Computed values

Formula & Space group & Theory & Enthalpy of formation [eV/atom] \\
\hline
orthorhombic Bi$_{2}$ZrO$_{5}$ & Pnma, No. 62 & r²SCANh & -2.13 \\
monoclinic Cu$_{8}$Hg$_{3}$AuGe$_{4}$Te$_{8}$S$_{8}$ & Cm, No. 8 & r²SCAN & -0.20 \\
monoclinic InAsSe & P2$_{1}$/m, No. 11 & r²SCAN+rVV10 & -0.43 \\
monoclinic In$_{4}$TiO$_{8}$ & C2/m, No. 12 & HSE & -1.89 \\